Simulation summary

DFT-HSE06 gives Pb6SiSe8 (F-43m, cubic) a theoretical bandgap energy of 2.46 eV.

HSE06+D3(BJ) predicts that C28H14Cl2N4 (P-1, triclinic) has a theoretical bandgap energy of 0.32 eV.

DD-PBE0 predicts that LiTiIrSn (F-43m, cubic) (in the LiHfIrSn lattice) has a theoretical bandgap energy of 1.22 eV.

DFT-PBEsol gives Ga3As2Se (P-3m1, trigonal) a theoretical bandgap energy of 0.00 eV.

DFT-HSE06 predicts that Sr2NiSeO6 (I4/m, tetragonal) (remark: not the ground state) has a theoretical bandgap energy of 2.65 eV.

revTPSS predicts that ordered In0.5Al0.5P0.5Sb0.5 (P3m1, trigonal) has a theoretical bandgap energy of 0.00 eV.

DFT-r2SCAN gives Mg3SnSe2Te2 (R3m, rhombohedral) (+1.2% (11-20) biaxial strain) a theoretical bandgap energy of 0.67 eV.

N12-SX predicts that silver indium ditelluride (AgInTe2) (I-42d, tetragonal) has a theoretical bandgap energy of 0.89 eV. Experimentally, it has a band gap of 1.0 eV.

DFT-HSE06 gives Ga7NP3As3 (R3m, rhombohedral) (external pressure of 3 GPa) a theoretical bandgap energy of 0.00 eV.

DFT-HSE06 gives Lu3PtAu2 (P4/mmm, tetragonal) a theoretical bandgap energy of 0.00 eV.

DFT-r2SCAN predicts that AuCu5 (Pmmn, orthorhombic) has a theoretical bandgap energy of 0.00 eV.

HSE12s gives Mg2NiAg (Fm-3m, cubic) a theoretical bandgap energy of 0.00 eV.

DFT-HSE06 predicts that Pt2NiAgCo8 (P2/m, monoclinic) has a theoretical bandgap energy of 0.00 eV.

TASK predicts that dibarium trisilicate (Ba2Si3O8) (P2_1, monoclinic) (-0.75% (001) biaxial strain) has a theoretical bandgap energy of 7.32 eV.

HSE12s predicts that Ir2In5 (C2/c) has a theoretical bandgap energy of 0.00 eV.

TM gives SnSb2Te4 (R-3m, rhombohedral) (external pressure of 1.5 GPa) (remark: doubtful: the gap is so narrow that the bands may be crossed or inverted) a theoretical bandgap energy of 0.14 eV.